First-principles data

r2SCAN predicts that Ir2Rh (Immm) has a mean atomic volume of 14.1 Å³/atom.
PBEsol predicts that orthorhombic Cs2PdO2 (Cmc21, #36) has a formation enthalpy of -0.97 eV atom⁻¹.
AM05 predicts that rhombohedral La3FeBi (R3m, #160) has a N(E) within ~0.2 eV of EF of 0.857 states/eV per atom.
r2SCAN+D3(BJ) gives triclinic P8Se3S (P1, #1) a mean atomic volume of 23.2 Å³/atom.
r2SCAN predicts that orthorhombic GeSnO4 (Pmmm, #47) has a mean atomic volume of 10.8 Å³/atom.
LDA gives tetragonal Na2RuO2Cl4 (I4/mmm, #139) (remark: without LO-TO splitting) a highest optical phonon frequency at Γ of 904 cm^-1.
PBEsol predicts that Li3Cl2At (Imm2) (remark: without LO-TO splitting) has a highest optical phonon frequency at Γ of 379 cm^-1.
HSE06 gives monoclinic BaPd2Sn2 (C2/m, #12) a N(E) within ~0.2 eV of EF of 0.445 states/eV per atom.
LDA predicts that rhombohedral ScAlN2 (R3m, #160) has a calculated band-gap energy of 2.96 eV.
r2SCAN gives Rb2AsOF5 (I4mm) (-1% biaxial strain in the (110) plane) an εs of 4.8.
MACE-MPA-0 (machine-learned potential) gives rhombohedral MgAl2TiO6 (R3, #146) a polycrystalline shear modulus in the Voigt-Reuss-Hill approximation of 100.2 GPa, a VRH Young's modulus of 255.3 GPa, an elastic stiffness coefficient c11 of 363.0 GPa, an elastic stiffness coefficient c12 of 153.0 GPa, an elastic stiffness coefficient c13 of 92.69 GPa and an elastic stiffness coefficient c33 of 313.1 GPa.
PBEsol predicts that cubic Ra2YSbO6 (Fm-3m, #225) has a lowest optical-branch frequency at the BZ center (negative for an imaginary mode) of 86.65 cm^-1, an orientationally averaged electronic relative permittivity εr,∞ of 4.431, a mean long-wavelength refractive index of 2.105 and a birefringence Δn (ne − no) of 0.000.
r2SCAN+rVV10 predicts that HfCu4Au (F-43m) (on the lattice of HfNi4Au) has a N(E) within ~0.2 eV of EF of 0.486 states/eV per atom.
HSE06 gives tetragonal BaCuGe3 (I4mm, #107) a calculated band-gap energy of 0.00 eV.
DD-RSH-CAM predicts that YScV2O8 (I-4) has a calculated band-gap energy of 5.33 eV.
PET-MAD-S 1.6 (machine-learned potential) gives rhombohedral B6P (R-3m, #166) (under 5 GPa) a mean atomic volume of 8.5 Å³/atom.
rVV10 gives ZrSnSSe3 (P3m1) (at 0.5 GPa) a mean atomic volume of 25.5 Å³/atom.
rSCAN gives Zr2CO (Pmma) a formation enthalpy of -1.94 eV atom⁻¹.
HISS predicts that Cd3Zn2Se4Te (Cm) has a calculated band-gap energy of 1.91 eV.
optPBE-vdW predicts that monoclinic CuHg2GaTe3S (Cm, #8) has a formation enthalpy of -0.20 eV atom⁻¹.
r2SCAN predicts that TiAg2Al (Fm-3m) has a formation enthalpy of -0.07 eV atom⁻¹.
r2SCAN predicts that orthorhombic TaIr2B4 (Immm, #71) (remark: without LO-TO splitting) has a highest optical phonon frequency at Γ of 760 cm^-1.
MS2 gives ZnSiN2 (R3m) (remark: doubtful: it includes the strain energy of another functional's geometry) a formation enthalpy of -0.43 eV atom⁻¹.
Tersoff (force field) gives orthorhombic Ge3Si (Pmma, #51) (under biaxial strain of -1.5% in the (010) plane) a mean atomic volume of 21.4 Å³/atom.
BLYP predicts that hexagonal CaNiAg4 (P-6m2, #187) has a formation enthalpy of -0.16 eV atom⁻¹.
GFN1-xTB (tight binding) gives tetragonal Nb7V (I4/mmm, #139) a mean atomic volume of 17.7 Å³/atom.
PBEsol gives hexagonal Ti2Zn2InGa (P-6m2, #187) (remark: doubtful) a ρab (phonon-limited, 300 K) of 51.33 μΩ·cm, a c-axis resistivity due to electron-phonon scattering at 300 K of 37.67 μΩ·cm, an electron-phonon coupling constant λ of 0.105 and a mean free path of electrons at 300 K of 12.92 nm.
MACE-MPA-0 (machine-learned potential) gives orthorhombic Hf2RuTiO8 (Cmmm, #65) a bulk modulus of 202 GPa.
WC gives cubic Na2SrOsO6 (Fm-3m, #225) (remark: doubtful: it includes the strain energy of another functional's geometry) a formation enthalpy of -1.66 eV atom⁻¹.
SevenNet-l3i5 (machine-learned potential) gives rhombohedral Mg3ZnGe2O8 (R-3m, #166) an aggregate shear-wave velocity VS of 4.270 km/s and an elastic Debye temperature θD of 646.4 K.
SCAN predicts that tetragonal Ni2CuIn (I4/mmm, #139) has a calculated band-gap energy of 0.00 eV.
TASK gives orthorhombic Pb6S2TeSe3 (Amm2, #38) a hole eff. mass (directional harmonic avg.) of 0.207 mₑ.